- the gas-phase dissociative electron attachment e⁻ + In(NCO)3 → In(NCO)2 + NCO⁻: r²SCAN-D4//ωB97X-D3(BJ) (remark: not checked against measurements) thermodynamic threshold (T = 0 K) -0.05 eV
- gas-phase ion-pair dissociation e⁻ + IrOCl3 → IrCl3⁺ + O⁻ + e⁻: r²SCAN-D4//ωB97X-D3(BJ) (remark: not checked against measurements; a ground state's spin is unsure) thermodynamic threshold (T = 0 K) 11.88 eV
- gas-phase dissociative ionization e⁻ + Si(OH)3(OMe) → Si(OH)3⁺ + OCH3 + 2 e⁻: ωB97M-V//ωB97X-D3(BJ) (remark: not checked against measurements) thermodynamic threshold (T = 0 K) 11.92 eV
- gas-phase dissociative electron attachment e⁻ + MoO(OMe) → MoO⁻ + OCH3: CCSD(T)//ωB97X-D3(BJ) (remark: not checked against measurements; some of this molecule's thresholds have a large triples correction; a ground state's spin is unsure) thermodynamic threshold (T = 0 K) 3.39 eV
- the gas-phase dissociative ionization e⁻ + Si(CH2tBu)Cl3 → SiCl3 + CH2tBu⁺ (rearranged) + 2 e⁻: ωB97M-V//ωB97X-D3(BJ) (remark: not checked against measurements) thermodynamic threshold (T = 0 K) 10.31 eV
- gas-phase dissociative ionization e⁻ + MoCp2Cl → MoCpCl + Cp⁺ + 2 e⁻: ωB97M-V//ωB97X-D3(BJ) (remark: not checked against measurements) thermodynamic threshold (T = 0 K) 11.93 eV
- OsF4⁻ + O dissociation channel of electron attachment to an isolated OsOF4 molecule: ωB97M-V//ωB97X-D3(BJ) (remark: not checked against measurements) thermodynamic threshold (T = 0 K) 0.48 eV
- ionizing collision of an electron with a free PtO molecule yielding Pt + O⁺ + 2e: r²SCAN-D4//ωB97X-D3(BJ) (remark: not checked against measurements; includes a large, rough spin-orbit shift; a ground state's spin is unsure) thermodynamic threshold (T = 0 K) 18.31 eV
- ion-pair process e⁻ + BF3(OH2) → [BF3]⁻ + [H2O]⁺ + e⁻ (gas phase): B2GP-PLYP-D3(BJ)//ωB97X-D3(BJ) (remark: not checked against measurements) thermodynamic threshold (T = 0 K) 13.35 eV
- reaction SeH(CH=CH2)(g) + e⁻ → SeH⁻(g) + C2H3(g): r²SCAN-D4//ωB97X-D3(BJ) (remark: not checked against measurements) thermodynamic threshold (T = 0 K) 0.85 eV
- Ir⁻ formation via the gas-phase ion-pair process Ir(CO) + e → Ir⁻ + CO⁺ + e: ωB97M-V//ωB97X-D3(BJ) (remark: not checked against measurements) thermodynamic threshold (T = 0 K) 15.30 eV
- gas-phase dissociative ionization e⁻ + GaMe(O2CH) → GaMe + O2CH⁺ (rearranged) + 2 e⁻: r²SCAN-D4//ωB97X-D3(BJ) (remark: not checked against measurements) thermodynamic threshold (T = 0 K) 10.93 eV